First-principles data

compound; system; method; remark; result
amorphous SiO2 with 4.1 OH groups/nm²; "Ru atom (in a molecule with no bond to the surface; bonded to 7 C) of intact adsorbed tricarbonyl(1,3-cyclohexadiene)ruthenium, areal coverage of 0.69 per square nanometer"; HSE06 ΔSCF on r²SCAN+rVV10 geometries; "not checked against measurements; one small patch, and a learned potential made the glass; the surface is metastable, as it has a lower form; less sure for a transition metal in a compound"; core-level Ru 3d5/2 binding-energy shift (relative to Ru bonded to 7 C in gaseous Ru(chd)(CO)3) -0.30 eV
clean (110)-oriented RuAl surface; "surface Ru atom (bonded to 6 Al and 4 Ru, and to O of the adsorbate; level with the adsorbate-free surface's top heavy atom) beside intact adsorbed HCOOH, areal coverage of 1.00 per square nanometer"; RPBE ΔSCF on r²SCAN+rVV10 geometries; "its lab check passed, but had no case like this; at best metastable, as a reacted form is lower"; Ru 3d5/2 relative binding energy (substrate line set to zero) -0.02 eV
bare Mo(110); Ru atom (bonded to 6 C, and to 4 Mo of the surface) of intact adsorbed Ru(EtCp)2, coverage 0.89 per nm²; r²SCAN ΔSCF on r²SCAN+rVV10 geometries; "not checked against measurements; partly dissociated, with a bond stretched by over 18%; less sure for a transition metal in a compound"; "core-level Ru 3d5/2 binding-energy shift (relative to Ru bonded to 10 C in gaseous Ru(EtCp)2, after adding the adsorbate-free surface's work function) -1.21 eV; initial-state part of the Ru 3d5/2 shift (relative to Ru bonded to 10 C in gaseous Ru(EtCp)2, after adding the adsorbate-free surface's work function) 1.56 eV; final-state (screening) part of the Ru 3d5/2 shift (relative to Ru bonded to 10 C in gaseous Ru(EtCp)2, after adding the adsorbate-free surface's work function) -2.77 eV"
(2×2)-O_fcc/Ir(111) at θ_O = 0.25; Ru atom (bonded to 4 O) of intact adsorbed RuO4, areal coverage of 0.98 per square nanometer; r²SCAN ΔSCF on r²SCAN+rVV10 geometries; "not checked against measurements; a bond of the surface opens; less sure for a transition metal in a compound"; "work-function-corrected Ru 3d5/2 binding energy shift vs. Ru with 4 bonded O neighbours in RuO4 vapour (Φ of the adsorbate-free surface added) -7.49 eV; Ru 3d5/2 BE shift due to initial-state effects, relative to Ru with bonds to 4 O in RuO4 vapor, with the adsorbate-free surface's WF added -3.03 eV; Ru 3d5/2 binding-energy shift due to final-state effects, relative to ruthenium bonded to 4 oxygen atoms in gaseous RuO4, after adding the work function of the surface without adsorbates -4.46 eV"
amorphous InGaZnO4 with 6.9 OH groups/nm²; "Ru atom (in a molecule with no bond to the surface; bonded to 10 C) of intact adsorbed Ru(EtCp)2, areal coverage of 0.86 per square nanometer"; r²SCAN ΔSCF on r²SCAN+rVV10 geometries; "not checked against measurements; one small patch, and a learned potential made the glass; the surface is metastable, as it has a lower form; less sure for a transition metal in a compound"; "core-level Ru 3d5/2 binding-energy shift (relative to Ru bonded to 10 C in gaseous Ru(EtCp)2) -0.30 eV; initial-state part of the Ru 3d5/2 shift (relative to Ru bonded to 10 C in gaseous Ru(EtCp)2) 0.54 eV; final-state (screening) part of the Ru 3d5/2 shift (relative to Ru bonded to 10 C in gaseous Ru(EtCp)2) -0.84 eV"